First-principles data

[DFT (r2SCAN)] Ag5Ba2Ge3 (#115): V/N = 24 A^3/atom
[r2SCAN+rVV10] Sn3Te3Se (#11): V/N = 31 A^3/atom
[DFT (r2SCAN)] LiNpTi2O8 (C2/m): V/N = 12 A^3/atom
[r2SCAN+rVV10] BiHgSrK (#216): V/N = 33 A^3/atom
[r2SCAN+rVV10] CdHgPBr (#51): V/N = 29 A^3/atom
[r2SCAN+U] In2MnO5 (#62): V/N = 11 A^3/atom
[DFT (r2SCAN)] LaAgMo2O8 (P-3m1): V/N = 18 A^3/atom
[r2SCAN+rVV10] C18H12N2NiO4 (#12): V/N = 11 A^3/atom
[r2SCAN+U] Bi2NiZrO6 (P21/c): V/N = 13 A^3/atom
[r2SCAN+rVV10] Ge2OF4 (#9): V/N = 16 A^3/atom
[r2SCAN+rVV10] ReCsH2Cl8 (#2): V/N = 24 A^3/atom
[DFT (r2SCAN)] CuNi3Y2As4 (#115): V/N = 16 A^3/atom